transition-state theory on ωB97M-V//r²SCAN+rVV10 predicts that the reaction O-H* + Si(nPr)(OMe)3 → O-Si(nPr)(OMe)2* + MeOH (Si(nPr)(OMe)3 = trimethoxy(propyl)silane) on methylated amorphous SiO2 (a model of SiOCH), with 2.8 Si-CH3 and 1.4 OH per nm² (1.45 nm² cell, gas at 10 Pa) (remark: r2SCAN+rVV10 missed its lab check on sticking probabilities; one patch of a glass that a learned potential made; the saddle covers only part of the step; the slab may have a lower form) has a log10(r_net / s⁻¹) per site at 150 °C, competing reactions neglected of -7.3, a log10(r_net / s⁻¹) per site at 250 °C, competing reactions neglected of -6.8, a log10(r_net / s⁻¹) per site at 350 °C, competing reactions neglected of -6.5 and a log10(r_net / s⁻¹) per site at 450 °C, competing reactions neglected of -6.3.